Within LAK on r²SCAN geometries, an In atom (bonded to 6 O; 2.74 Å from the defect) at an O vacancy holding two H (charge +2; as one H on metal and a hydroxyl; the missing O was bonded to 2 In and 2 Zn; nearest metals Zn at 2.2 Å, In at 2.2 Å, Zn at 2.3 Å, In at 2.6 Å and In at 2.9 Å) in non-crystalline In-Zn oxide of metal composition In:Zn = 2:1 (remark: such values missed their lab check, which had only other elements; a learned potential made the glass; includes a lasting rearrangement of the glass; the sign means little, as η is near 1) is found to have a quadrupole coupling constant C_Q of ¹¹⁵In of -202 MHz.

Within LAK on r²SCAN geometries, an In atom (bonded to 5 O; 3.45 Å from the defect) at an O vacancy holding two H (charge 0; as two H on metals; the missing O was bonded to 3 In; nearest metals In at 1.8 Å, In at 2.2 Å, In at 2.3 Å, In at 3.1 Å and In at 3.3 Å) in amorphous In-Zn oxide (In:Zn = 5:1) (remark: such values missed their lab check, which had only other elements; a learned potential made the glass; includes a lasting rearrangement of the glass) is found to have a quadrupole coupling constant C_Q of ¹¹⁵In of -128 MHz.

Within HSE06 on r²SCAN geometries, an In atom (bonded to 6 O; 2.96 Å from the defect) at interstitial H (charge -1; as a hydroxyl; nearest metals In at 2.5 Å, In at 2.5 Å, In at 2.8 Å, In at 3.0 Å and In at 3.3 Å) in amorphous In-Ga oxide (In:Ga = 3:1) (remark: such values missed their lab check, which had only other elements; a learned potential made the glass; it may ionize in a larger cell; metals trap two of the electrons, and in HSE06 such forms are almost never as stable as charge +1; includes a lasting rearrangement of the glass) is found to have a quadrupole coupling constant C_Q of ¹¹⁵In of -119 MHz.